Within r2SCAN-D4//ωB97X-D3(BJ), the Ir(Me-amd)(CO)$_2$·H$_2$O reactant complex preceding gas-phase oxidative addition to give IrH(Me-amd)(OH)(CO)$_2$ (singlet; Me-amd: N,N'-dimethylacetamidinate) (remark: not checked against measurements) is found to have a H(298 K) − ΣH(free reactants, 298 K) of -26.5 kJ mol⁻¹. Within TASK on r2SCAN geometries, heavily doped GaP (F-43m) with 1.56% substitution of P by Se ([Se] = 3.9×10²⁰ cm⁻³) (periodic array of neutral dopants, at the undoped r2SCAN lattice, no spin-orbit coupling) (remark: not checked against measurements; the sampled k-points may miss some valleys) is found to have a Fermi energy E$_F$ above the conduction-band minimum (CBM) of 0.142 eV. Ir$_{i}$ diffusion in AlTi$_2$N (P6$_3$/mmc) was studied in PBEsol on r2SCAN geometries (remark: not checked against measurements), where its migration barrier within the (001) plane equals 0.31 eV, its E$_m$ (3D), upper bound equals 9.06 eV and its solution energy at the highest saddle point, relative to bulk Ir equals 1.27 eV. A Ga atom (bonded to 4 O; 3.36 Å from the defect) at interstitial H (charge -1; as H on metal; nearest metals Ga at 1.7 Å, In at 1.9 Å, In at 2.4 Å, Ga at 2.9 Å and Ga at 3.4 Å) in amorphous In-Ga-O with In:Ga = 1:2 was studied in r2SCAN (remark: not checked against measurements; a learned potential made the glass; usually not the lowest form at this charge; without the cell's charged background, about 0.2 eV higher per unit of positive charge; with the core hole its sign may differ), where its initial-state Ga 1s core-level shift (CLS) from the mean Ga binding energy in the defect-free film equals -0.02 eV and its Ga 1s binding energy shift in the initial-state approximation, relative to the same atom without the defect equals -0.32 eV.